Computed values

rev-vdW-DF2 predicts that one molybdenum atom incorporated on the cobalt sublattice of CoSi at 0.9 Å below the Co/Si-terminated (100) face has a vertical position of Mo above the clean surface's outermost atoms of -0.62 Å, an off-center displacement of Mo of 0.29 Å, a nearest Mo–Si separation of 2.45 Å, a nearest Mo–Co separation of 2.72 Å, a Mo Bader charge of 0.24 e and a largest atomic displacement in the host lattice of 0.38 Å.